Calculated properties

HSE06 gives CuPtW [P4/nmm, tetragonal] (under biaxial strain of -2% in the (110) plane) a volume of 14.0 Å³/atom.
HSE06 predicts that B2LaORh2 [I4/mmm, tetragonal] has a volume of 12.5 Å³/atom.